According to HISS, NbPd [Pmma, #51] (using the VPd cell parameters) has an average DOS within approximately ±0.2 eV of the Fermi level of 0.544 states/eV per atom and a mean magnitude of the group velocity on the Fermi surface of 5.613 10⁵ m/s.